Simulation summary

FeO (space group C2/m), (111) surface, ending in FeO over FeO, from the bulk band edges
functional: r²SCAN+U
electron affinity: 2.50 eV